Calculated properties

crystal  space group  system  method  remark  result
gas-phase ion-pair formation e⁻ + RhCp(PH3) → RhCp⁻ + PH3⁺ + e⁻  -  -  r2SCAN-D4//ωB97X-D3(BJ)  not checked against measurements; a ground state's spin is unsure  0 K thermochemical threshold energy 10.70 eV
fourth transition state in the aqueous cleavage of the Si-Ge bond of Si(OSiH3)(GeH3)2-GeH3 (a cluster model of SiGe under its native oxide) by HF2⁻  -  3 further explicit waters, etchant at 1 mol/L, associative path; at this point: 2 H transfers  ωB97M-V/SMD//B3LYP-D4  -  IAO partial charge of the central Si 1.24 e; charge of the departing Ge atom in the intrinsic atomic orbital basis -0.30 e
ion-pair production in the gas phase (e + TeO$_{2}$(OH) → TeO$_{2}$⁺ + OH⁻ + e)  -  -  r2SCAN-D4//ωB97X-D3(BJ)  not checked against measurements  0 K thermochemical threshold energy 10.65 eV
initially bare Al(110), after adsorbing 1.1 O per nm²  -  reaction 1/2 O2(g) → O(surface), 0.90 nm² cell  r2SCAN+rVV10  this method missed its lab check  mean energy of reaction for building up this coverage from zero -4.25 eV
the reaction NH2NH* → NH2N* + H* on Ir(111)  -  -  RPBE//rev-vdW-DF2  -  forward activation barrier from the adsorbed reactant 1.24 eV
LiRhAl2  Fm-3m  -  r2SCAN + SOC  not checked against measurements  Fermi surface area (both spin channels included) 36.3 Å⁻²; Fermi velocity averaged over the Fermi surface 9.15 ×10⁵ m/s; N(E$_{F}$) 0.349 states/(eV atom)
zinc-blende Si$_{0.5}$Ge$_{0.5}$  -  H$_{i}$ defect, an ordered alloy, charge 0, spin 1/2, about C3v symmetry, nucleus: Si with 1 H at 1.58 Å and 4 Ge at 2.39 to 2.75 Å, 2.75 Å from the atom with the most spin  PBEsol on HSE06 geometries  this charge is never the stable one; probably depends on the cell's size; sensitive to the k-mesh; rough, as it's sensitive to the k-mesh; the isotropic part lacks core polarization  ²⁹Si Fermi contact term -6.15 MHz; ²⁹Si anisotropic hyperfine parameter b (with A∥ = a + 2b) -0.32 MHz
gas-phase dissociative electron attachment e⁻ + SbCl2(NMe2) → SbCl(NMe2) + Cl⁻  -  -  CCSD(T)//ωB97X-D3(BJ)  not checked against measurements  0 K thermochemical threshold energy -0.02 eV
wurtzite GaN  -  O$_{i}$ defect, net spin 1 μB at charge -1 and 0 μB at charge -2, in a metastable form at charge -1  DD-r2SCAN + one-dimensional multiphonon theory with HSE06 coupling  one charge is never the lowest (negative U); the carrier changes its orbital on the way; depends on where the coupling is taken; such values missed their lab check badly, and real capture can be far faster  electron capture cross-section σ$_{n}$ at 300 K via direct multiphonon emission, defect charge q = -1 before capture 1.1e-18 cm²
*CH$_{3}$CC + *O → *CH$_{2}$CC + *OH on W(110)  -  -  r2SCAN+rVV10//rev-vdW-DF2  the same calculation in rev-vdW-DF2 missed its lab check  E$_{act}$ vs. separately adsorbed reactants 1.84 eV
a 5-atom In cluster on α-cristobalite SiO2(101) with 4.9 F per nm²  -  lowest form found, unreacted with the surface  r2SCAN+rVV10  this method missed its lab check; rests on an intact structure that is metastable against reacting with the surface  dissociation energy into adsorbed 3-atom and 2-atom clusters 2.23 eV
OH-terminated amorphous HfO$_{2}$ (6.7 OH nm⁻²)  -  reaction O-H* + Ru(tmm)(CO)3 → O-Ru(CO)3(tmm·H)* (Ru(tmm)(CO)3 = tricarbonyl(trimethylenemethane)ruthenium) at a full inhibitor layer of trimethoxy(propyl)silane (bound by Si(nPr)(OMe)3 + H* → SiC5H13O2* + CH4O; 2.5 per nm²), less one molecule per cell,, 1.19 nm² cell  HSE06-D3(BJ)//r2SCAN+rVV10  not checked against measurements; one patch of a glass that a learned potential made; other bonds change too  reaction energy from the separated reactants to the adsorbed products -0.89 eV
cubic ZnTe  -  Li$_{Zn}$ defect  DD-RSH-CAM  -  d$_{min}$(Li–Te), q = -1 2.59 Å; displacement of Li from the lattice site in charge state -1 0.07 Å
bare Cu(111) slab  -  reaction Mo(cht)(CO)3 → C10H7MoO3* + H* (by C-H scission; Mo(cht)(CO)3 = tricarbonyl(cycloheptatriene)molybdenum), 0.88 nm² cell  rev-vdW-DF2//r2SCAN+rVV10  r2SCAN+rVV10 missed its lab check on barriers; crowded by its periodic images; the adsorbed molecule has a nearly broken bond  E$_{a}$ from the adsorbed state 0.76 eV
magnesium incorporated at one Si lattice site 4.1 Å beneath the NbSi$_{2}$(10-12) surface (Si-terminated)  -  -  BEEF-vdW on rescaled rev-vdW-DF2 geometries  the same calculation in rev-vdW-DF2 missed its lab check on pure metals  formation energy of substitutional Mg on the Si site (referenced to the elemental solids) 1.65 eV
the reaction CN* → C* + N* on Hf/N-terminated HfN(100)  -  -  optB88-vdW//rev-vdW-DF2  the same calculation in rev-vdW-DF2 missed its lab check; the program warned about an electronic state; a much lower path may exist  forward activation barrier from the adsorbed reactant 3.46 eV
InAs  F-43m  perfect 60° dislocation, Burgers vector 1/2⟨110⟩, line along ⟨110⟩, glide plane (111), core structure: glide set, with a 5/7 ring and a single period, dipole array with cores 21 Å apart  r2SCAN meta-GGA  not checked against measurements  minimum relative change in atomic Voronoi volume at the As core, relative to bulk -6.7 %; max. ΔV/V$_{bulk}$ of the atomic Voronoi cells at the As core 8.1 %
N on O's site with added H near the interface of amorphous HfO2 on amorphous InGaZn4O7  -  0.5 Å into the amorphous InGaZn4O7 from interface 1  HSE06 hybrid DFT  one site in one model; a metastable level; the passivant doesn't stay bonded at the defect; its depth differs with its charge; this method missed its lab check  thermodynamic charge-state transition energy (+1/0) measured from the valence band top of amorphous InGaZn$_{4}$O$_{7}$ 1.30 eV
an N vacancy near the interface of Si3N4 on the polar faces of GaN  -  5.3 Å into the amorphous Si3N4 from interface 2, the N face, (000-1), of GaN against Si3N4, at a site bonded to 3 Si  HSE06 hybrid DFT  one site in one model  net magnetic moment (spin only) in charge state 0 1 Bohr magnetons; shortest Si-Si distance across the vacancy in charge state 0 2.33 Å; peak single-atom spin from Hirshfeld population analysis, on Si, in the 0 charge state 0.40 Bohr magnetons
third intermediate in the aqueous cleavage of the Ge-O bond of Ge(OH)F2-OGe(OH)3 (a cluster model of GeO2) by F⁻  -  3 further explicit waters, etchant at 1 mol/L, associative path; at this point: adduct  B3LYP-D4/C-PCM  -  internuclear distance of the scissile Ge–O bond to the leaving group 2.121 Å
free-standing (110) slab of tetragonal (P42/nmc) ZrO$_{2}$ with 6 cation layers  -  indexed on a 3.6 × 3.6 × 5.2 Å cell, at -1.5% biaxial strain, bare  PBEsol on r2SCAN+rVV10 geometries  not checked against measurements  excess energy of the equally strained parent bulk over the zero-strain bulk monoclinic polymorph (P21/c) 89.3 meV per cation
C$_{2}$F$_{3}$O$_{2}$⁻ binding to [In(H$_{2}$O)$_{6}$]³⁺ in water (giving [In(C$_{2}$F$_{3}$O$_{2}$)(H$_{2}$O)$_{5}$]²⁺ + H$_{2}$O)  -  ligand, in any protonation state: trifluoroacetate  r2SCAN-D4/SMD//B3LYP-D4 with no outer waters  the same calculation in ωB97M-V/SMD missed its lab check; the method's mean absolute error on like measurements is 8.8 log units  base-10 logarithm of the binding constant K at 25 °C 5.9
bare Mo(110) slab  -  bis(tert-butylimido)bis(dimethylamido)molybdenum adsorbed on a full inhibitor layer of 3-hexyne (bound by hexyne → C6H9* + ½ H2; 3.3 per nm²), less one molecule per cell,, 1.54 nm² cell  rev-vdW-DF2//r2SCAN+rVV10  not checked against measurements  molecular adsorption energy (negative if bound) -0.79 eV
dissociation of adsorbed Al(C$_{2}$H$_{5}$)$_{3}$ into adsorbed Al(C$_{2}$H$_{5}$)$_{2}$ and C$_{2}$H$_{5}$ on Al-terminated θ-CuAl$_{2}$(001) with 2.2 preadsorbed acetylacetonate ligands per nm²  -  1.83 nm² cell, acac: acetylacetonate  optB88-vdW//rev-vdW-DF2  the same calculation in rev-vdW-DF2 missed its lab check on clean surfaces' barriers; the surface itself rearranges; the layer rearranges into a higher form than its reference, and a lower one may exist; the layer has a lower arrangement that the search missed; only an estimate, as no saddle converged  forward activation barrier from the adsorbed reactant 0.52 eV